Simulation summary

Sb4Sc5Se (space group Immm), neutral Sb-on-Sc antisite defect (site 2 of 3), 30-atom cell by r2SCAN+SOC → density of electronic states g(E) within roughly 0.4 eV on either side of the Fermi level 0.280 states/eV per atom
Ag3SiTe4 (space group I-42m), Se incorporated on the Te sublattice, 1 in 16 by hybrid DFT (HSE06) → density of electronic states g(E) within roughly 0.4 eV on either side of the Fermi level 0.465 states/eV per atom
N3Y2Zr (space group I4/mmm), neutral O at an interstitial site, 30-atom cell, from the pure elements by DFT-PBEsol → formation energy E_f -1.07 eV
AlAu2Ca (space group R-3m) by rev-vdW-DF2 (remark: doubtful: it includes the strain energy of another functional's geometry) → enthalpy of formation -0.66 eV atom⁻¹
VNi14Ga (space group P4/mmm), neutral Ni vacancy (site 5 of 5), 32-atom cell, from the pure elements by DFT (r2SCAN) (remark: doubtful) → formation energy E_f 1.62 eV
12R-Ba4O12Ru3Zr by BEEF-vdW → net spin moment 0.20 μB per atom
AsIn3P2(100) surface (space group Pmn2_1), 8.4 Å film by r2SCAN+D4+SOC (remark: doubtful: it includes the strain energy of another functional's geometry) → surface formation energy 0.74 J m⁻²
H6NiSr(11-20) surface (space group R-3m), 9.3 Å film by HSEsol+SOC → theoretical smallest direct gap 3.153 eV
Mg2Pd3Pt9Sc2 (space group I4/mmm) by hybrid DFT (HSE06) → mean atomic volume 15.4 Å³ per atom
AsC2SnTa4 (space group P-6m2) by DFT-PBEsol → enthalpy of formation -0.56 eV atom⁻¹
MgMnO2 (space group C2/m) by DD-RSH-CAM → theoretical largest Eg near the Fermi energy 5.165 eV, theoretical energy gap between occupied and unoccupied states 5.165 eV, highest spin moment of any atom 4.527 μ_B
GeS2 (space group Fdd2), In incorporated on the Ge sublattice (site 1 of 2), 1 in 12 by hybrid DFT (HSE06) → theoretical largest Eg near the Fermi energy 3.209 eV, theoretical energy gap between occupied and unoccupied states 0.000 eV, net spin magnetisation per cell 1 μ_B, highest spin moment of any atom 0.130 μ_B [measured: undoped GeS2 (amorphous, glass): optical gap 3.2 eV (approximate)]